First-principles data

formula; case; method; remark; result
amorphous Al₂O₃ on (2̄01) β-Ga₂O₃; "O atom (bonded to 3 Al at 1.73 to 2.15 Å; 4.5 Å from the defect's centre; 3.4 Å into the amorphous Al2O3 from the interface) at an O vacancy (charge 0; 2.6 Å into the amorphous Al2O3 from the interface) in a stack"; HSE06 ΔSCF; "atoms' shifts narrowly missed their lab check; one small model of the interface; the glass has partly ordered; includes this model's interface dipole"; core-level O 1s binding-energy shift (relative to the mean line inside the β-Ga2O3 without the defect) -0.10 eV
monoclinic HfO₂; (Si_Hf–Zr_Hf) defect complex, charge 0, atom: O with 1 Si at 1.70 Å, 1 Zr at 2.37 Å and 2 Hf at 2.43 to 2.77 Å, 1.7 Å from the defect; r2SCAN ΔSCF; such values missed their lab check; "core-level O 1s binding-energy shift (relative to the same site in the perfect crystal) 0.32 eV; core-level O 1s binding-energy shift (relative to the mean over O's sites in the perfect crystal) 0.56 eV; initial-state part of the O 1s shift (relative to the same site in the perfect crystal) 0.21 eV; final-state (screening) part of the O 1s shift (relative to the same site in the perfect crystal) 0.11 eV"
cubic Y₂O₃; (Al_Y–Oᵢ) defect complex, charge +2, on the Y site with 6 O at 2.25 to 2.33 Å, atom: O with 2 O at 1.46 to 1.47 Å and 1 Al at 1.93 Å, part of the defect; HSE06 ΔSCF on r2SCAN geometries; such values missed their lab check; core-level O 1s binding-energy shift (relative to the perfect crystal) 7.01 eV
amorphous 2:1:3 indium-gallium-zinc oxide; "O atom (neighbours Zn at 1.83 Å (which has 3 O), Zn at 1.96 Å (4 O), Zn at 2.02 Å (4 O), In at 2.40 Å (6 O); 2.82 Å from the defect) at an O vacancy (charge +2; the missing O was bonded to 1 Ga and 3 Zn; nearest metals Zn at 2.2 Å, Ga at 2.2 Å, Zn at 2.2 Å, Zn at 2.6 Å and Ga at 3.2 Å)"; LAK ΔSCF on r2SCAN geometries; "not checked against measurements; a learned potential made the glass; includes a lasting rearrangement of the glass; without the cell's charged background, about 0.2 eV higher per unit of positive charge"; core-level O 1s binding-energy shift (relative to its element's mean in the defect-free film) 0.66 eV